Simulation summary

| Crystal | Symmetry | Theory | Formation energy from the elements [eV per atom] |
|---|---|---|---|
| MnTi4N5 | I4/m | DFT-r2SCAN | -1.66 |
| Sc2 Si2 Zn1 | P4/mbm | DFT-r2SCAN | -0.70 |
| Cs2 I4 Sr1 | C2/m | r2SCAN+rVV10 | -1.87 |
| Ni1 Pt3 Sc2 | Cmmm | DFT-r2SCAN | -1.08 |